HSE06 run on Pd5AuAl6 (P2/m), In substituting for Pd (site 2 of 3), 1 in 20 (remark: doubtful) finished: energy of substitution = 3.01 eV
LDA run on Pd5Ni (P4/mmm), (110) surface, 3.8 Å film finished: E_vac − EF = 5.33 eV
mBEEF run on rhombohedral ordered Cd0.2Hg0.4Zn0.4Te(010) (R3m, #160), thickness t = 8.9 Å finished: electron affinity (EA) = 4.16 eV
r²SCAN run on Pd2AgGa (P4/mmm), (110) surface, 4.1 Å film finished: E_vac − EF = 4.38 eV
PBEsol run on trigonal PtPd2Te3Se3 (P3m1, #156) finished: ΔHf = -0.37 eV atom⁻¹
HISS run on CaYPS (R3m) finished: calculated band gap = 1.57 eV
r2SCAN+D3(BJ) run on Ba2NF (R-3m), (10-10) surface, 10.2 Å film finished: E_vac − EF = 1.79 eV
WC run on orthorhombic Ta2MoN3(110) (Pmc21, #26), thickness t = 8.2 Å finished: density of states N(E) averaged over approximately EF ± 0.2 eV = 0.387 states/eV per atom
BEEF-vdW run on RuCu, (11-20) thin film, ca. 8 Å thick, outermost ruthenium exchanged for manganese finished: E_vac − EF = 4.33 eV
PET-OMat-S (machine-learned potential) run on tetragonal Zr2TiFe2Cu (I4/mmm, #139) finished: modulus of rigidity (Hill average) = 39.29 GPa, VRH-averaged elastic modulus E = 107.2 GPa, highest Γ-point phonon frequency of the simulation cell = 247.9 cm-1, excess enthalpy over a mechanical mixture of P4/mmm Zr3Fe2Cu and P4/mmm Ti3Fe2Cu = 33.59 meV per atom, polycrystalline Poisson's ratio ν (Hill average) = 0.364, polycrystalline P-wave velocity = 5.043 km s⁻¹
SOGGA run on trigonal AuCu3Sn2Bi2 (P3m1, #156), neutral missing Bi atom (next to 3 Au and 3 Cu), calculated in a cell of 32 atoms finished: density of states N(E) averaged over approximately EF ± 0.4 eV = 0.410 states/eV per atom
PBEsol run on Sc4FeZn3 (P4/mmm) finished: cell parameter a = 3.204 Å, c-axis lattice parameter = 13.31 Å, ρ_calc = 5.247 g/cm³, mean nearest-neighbour distance = 2.785 Å, minimum atomic pair distance r_min = 2.688 Å
r2SCAN+SOC run on hexagonal Sc4ZnC2Bi (P-6m2, #187) finished: density of states N(E) averaged over approximately EF ± 0.4 eV = 0.527 states/eV per atom
r²SCAN run on AuSn2Bi (R3m), (11-20) surface, 6.4 Å film (remark: doubtful) finished: density of states N(E) averaged over approximately EF ± 0.2 eV = 0.458 states/eV per atom
LAK run on Ti3Sn (Pm-3m), V substituting for Sn, 1 in 8 finished: density of states N(E) averaged over approximately EF ± 0.4 eV = 1.209 states/eV per atom
PBEsol run on orthorhombic ordered K0.5Na0.5C(010) (Pnma, #62), thickness t = 10.9 Å finished: E_surf = 0.44 J/m^2
r²SCAN run on orthorhombic Gd3YCu2O8 (Amm2, #38) finished: largest single-site spin moment (m_max) = 6.911 μB
HSE06 run on GeSeTe (P21/m), sheet, 1 layer finished: electron affinity (EA) = 4.29 eV
HISS run on CoAlCl6, Ge replacing Co in a sheet, 1 out of 4 (remark: doubtful: the run may have ended in a false, metastable or unconverged electronic or spin state) finished: electron affinity (EA) = 7.89 eV
r²SCAN run on monoclinic ordered Sc0.125In0.75Al0.125N (C2/m, #12), neutral missing In atom (site 1 of 3), 32-atom supercell, elemental reference states finished: formation enthalpy = 5.11 eV
LDA run on anatase TiO2 (I41/amd), (110) surface, 4.0 Å film finished: calculated band gap = 1.84 eV; vs experimental value: bulk TiO2 (anatase, I41/amd): band gap = 3.21 eV
vdW-DF-cx run on tetragonal CrIr2Rh (I-4m2, #119), neutral missing Ir atom (site 1 of 2), calculated in a cell of 32 atoms finished: density of states N(E) averaged over approximately EF ± 0.4 eV = 1.031 states/eV per atom, spin polarization P close to the Fermi level = 18.23 %, largest single-site spin moment (m_max) = 1.758 μB
HSE06 run on tetragonal CuNiCo6Al4 (I4/mmm, #139) (remark: doubtful: the cell isn't fully relaxed) finished: density of states N(E) averaged over approximately EF ± 0.4 eV = 0.263 states/eV per atom, spin polarization P close to the Fermi level = 6.44 %, largest single-site spin moment (m_max) = 1.710 μB
PBEsol run on trigonal Mg2Ir3Sb (P-3m1, #164) (remark: doubtful: the average over energy may be far from the value at the Fermi level itself, and can even change the other way) finished: density of states N(E) averaged over approximately EF ± 0.2 eV = 0.483 states/eV per atom